{"compound": "Al2Fe5", "space_group": "R-3m, #166", "method": "r2SCAN", "formation energy per atom [eV/atom]": -0.19}
{"compound": "BaC2Fe2", "space_group": "I4/mmm, #139", "system": "+1.5% equibiaxial strain in (001)", "method": "SOGGA", "lowest optical-branch frequency at the BZ center (negative for an imaginary mode) [cm⁻¹]": 93.26}